DFT results

According to hybrid DFT (HSE06), orthoferrite YFeO$_{3}$ (remark: the highest polar mode's) has a TO phonon frequency at Γ of 556 cm⁻¹.
At the PET-OMAD, harmonic, on a structure that the potential relaxed and DFT didn't level, cubic BAs (No. 216) shows a TO phonon frequency at Γ of 688 cm⁻¹. Experiment gives it a zone-centre TO phonon of 695 cm⁻¹ (zinc blende, Raman scattering).